First-principles data

| formula | space group | theory | result | observed |
|---|---|---|---|---|
| P1 Ta1 Zr1(101) surface | Pnma, no. 62 | r2SCAN+rVV10 | specific surface energy 2.39 J m⁻² | - |
| spinel CdCr2Se4 | Fd-3m | r²SCAN | max. atomic moment 2.96 μB; magnetization 0.44 T; ferromagnetic stabilization energy relative to the lowest competing magnetic order 17 meV per magnetic atom | saturation magnetisation 0.448 T (spinel, 4.2 K) |
| Ba1 Ge2 Pt5 | Immm, no. 71 | r²SCAN | crystallographic density Dx 14.21 g/cm3; ΔE vs. competing phases 29 meV per atom; cohesive energy of the solid 5.40 eV/atom; electronic DOS g(EF) 0.33 per eV per atom | - |
| O8 Sc2 V3 | C2/m, no. 12 | HSE06 | calculated direct band gap 1.96 eV | - |
| chondrodite (Mg₅Si₂O₈F₂) | - | r2SCAN+rVV10 | compression modulus 128 GPa | - |
| Mg1 S5 Zn4 | I-4, no. 82 | r2SCAN+rVV10 | heat of formation -1.10 eV/atom | - |
| V1 Zr1 | Fd-3m, no. 227 | r²SCAN | shear modulus G 6 GPa; elastic modulus 18 GPa | - |
| Ruddlesden-Popper Sr2ZrO4 | I4/mmm | HSE06 | calculated direct band gap 4.95 eV | - |
| inverse spinel nickel aluminate | Imma, no. 74 | r2SCAN+U | max. atomic moment 1.67 μB; magnetization 0.00 T; ferromagnetic stabilization energy relative to the lowest competing magnetic order -7 meV per magnetic atom | - |
| F2 Sr2 Te1 | I4/mmm, no. 139 | G0W0 from r2SCAN, before the exciton | calculated G₀W₀ quasiparticle gap (excitonic effects neglected) 4.16 eV | - |
| Au1 Pd2 Ti2 | Cmcm, no. 63 | r²SCAN | heat of formation -0.58 eV/atom | - |
| Ge1 Mn1 Tb1 | Pnma, no. 62 | r²SCAN | heat of formation -0.71 eV/atom | - |